{"compound": "R-type WSe2 homobilayer midway between the AbA BcB and AbA CaC registries", "system": "at +2% biaxial strain, sites lettered from the bottom, anions in capitals", "method": "rev-vdW-DF2", "remark": "not checked against measurements; sensitive to the choice of valence shells", "ΔE relative to AbA BcB stacking [meV per unit cell]": 17.91, "d_int (distance between the layers' facing atomic planes) [Å]": 3.272}
{"compound": "monolayer MoSe2 on monolayer WSe2 at 0° twist with AbA CaC stacking", "system": "sites lettered from the bottom, anions in capitals, strained to a common lattice", "method": "RPA@PBEsol on r2SCAN+rVV10 geometries", "remark": "not checked against measurements; sensitive to the layer spacing, which this method didn't relax", "ΔE relative to AbA BcB stacking [meV per unit cell]": 1.37}
{"compound": "bilayer heterostructure of H-WSTe atop MoSe2 (stacking sequence AbA CaC, Te-W-S with Te at the interface)", "system": "sites lettered from the bottom, anions in capitals, strained to a common lattice", "method": "rev-vdW-DF2", "remark": "not checked against measurements; sensitive to the choice of valence shells", "ΔE relative to AbA BcB stacking [meV per unit cell]": -9.82, "d_int (distance between the layers' facing atomic planes) [Å]": 3.326}
{"compound": "0°-aligned WS2/WS2 bilayer with both layers on AbA sites", "system": "at -1% biaxial strain, sites lettered from the bottom, anions in capitals", "method": "optB86b-vdW", "remark": "not checked against measurements; sensitive to the choice of valence shells", "ΔE relative to AbA BcB stacking [meV per unit cell]": 63.39, "d_int (distance between the layers' facing atomic planes) [Å]": 3.652}
{"compound": "bilayer of WSSe (Se-W-S from the bottom) on MoSSe (Se-Mo-S from the bottom) with its upper layer shifted 5/12 of the cell's long diagonal from AbA AbA stacking", "system": "sites lettered from the bottom, anions in capitals, strained to a common lattice, AbA BcB is at 1/3", "method": "r2SCAN+rVV10", "remark": "not checked against measurements", "ΔE relative to AbA BcB stacking [meV per unit cell]": 6.95, "d_int (distance between the layers' facing atomic planes) [Å]": 3.265, "dipole potential step (upper vacuum relative to lower vacuum) [mV]": -1380.7}
{"compound": "parallel bilayer of MoSe2 with its upper layer shifted 1/6 of the cell's long diagonal from AbA AbA stacking", "system": "at -2% biaxial strain, sites lettered from the bottom, anions in capitals, AbA BcB is at 1/3", "method": "r2SCAN+rVV10", "remark": "not checked against measurements", "ΔE relative to AbA BcB stacking [meV per unit cell]": 41.10, "d_int (distance between the layers' facing atomic planes) [Å]": 3.630, "dipole potential step (upper vacuum relative to lower vacuum) [mV]": -6.9}
{"compound": "parallel bilayer of H-MoTe2 in AbA AbA stacking", "system": "at -1% biaxial strain, sites lettered from the bottom, anions in capitals", "method": "optB86b-vdW", "remark": "not checked against measurements; sensitive to the choice of valence shells", "ΔE relative to AbA BcB stacking [meV per unit cell]": 86.32, "d_int (distance between the layers' facing atomic planes) [Å]": 4.174}
{"compound": "1L-WSSe on 1L-MoSe2 (AbA/CaC, S-W-Se bottom to top)", "system": "sites lettered from the bottom, anions in capitals, strained to a common lattice", "method": "DFT-LDA", "remark": "not checked against measurements", "ΔE relative to AbA BcB stacking [meV per unit cell]": 7.71, "d_int (distance between the layers' facing atomic planes) [Å]": 2.996, "dipole potential step (upper vacuum relative to lower vacuum) [mV]": 705.8, "interlayer shear mode (SM) frequency for rigid layers [1/cm]": 17.9, "interlayer breathing frequency ωLB in the rigid-layer model [1/cm]": 29.0}